Calculated properties

## F-43m GaAs(111)B/F-43m AlAs(111)A heterointerface, coincidence cell 3
r2SCAN+rVV10 with dielectric-dependent hybrid r2SCAN band edges results
remark: not checked against measurements
conduction band offset ΔEc (positive if lower in AlAs): -0.24 eV
measured: the interface of GaAs with AlAs: conduction band offset = 0.29 eV (AlAs's edge is the higher, 300 K)

## La2O3 [P-3m1], C migration by the interstitial mechanism, hexagonal, charge +4
DFT-HSE06 results
ΔEm for migration in the (0 0 1) plane: 1.46 eV

## tetragonal ordered CoGa0.5Al0.5 [P4/mmm]
r2SCAN + SOC results
Co orbital moment for magnetization along the c axis: 0.020 μ_B
orbital moment μL of Co for spins parallel to the a axis: 0.025 μ_B

## YHfCo2Zn [Imm2]
DFT-r2SCAN results
max. magnon speed: 26 km/s

## Cs2MnSiO4 [Cmc21]
r2SCAN + SOC results
orbital moment μL of Mn for b-axis magnetisation: 0.002 μ_B
Mn orbital moment for magnetization along the c axis: 0.001 μ_B

## AgZnGaTe3 [Cm]
r2SCAN+rVV10 results
root-mean-square displacement of silver atoms along a at 298 K: 0.159 angstrom
root mean square displacement (RMSD) of Ag along the crystallographic b axis at 298 K: 0.176 angstrom
root-mean-square displacement of silver along the c axis at 298 K: 0.161 angstrom
root-mean-square displacement of zinc atoms along a at 298 K: 0.137 angstrom
root mean square displacement (RMSD) of Zn along the crystallographic b axis at 298 K: 0.137 angstrom
root-mean-square displacement of zinc along the c axis at 298 K: 0.137 angstrom

## tetragonal AlZn2Ca5 [I4/mcm]
DFT-r2SCAN results
electric field gradient asymmetry η at the zinc nucleus: 0.70

## tetragonal AuPt4Y2Ge3 [P-4m2]
DFT-r2SCAN results
gold electric field gradient (Vzz): -15.7 ×10²¹ V/m²
electric field gradient asymmetry η at the gold nucleus: 0.00
magnitude of CQ(Au): 207 MHz
highest zero-field quadrupole resonance frequency of the Au nuclei: 104 MHz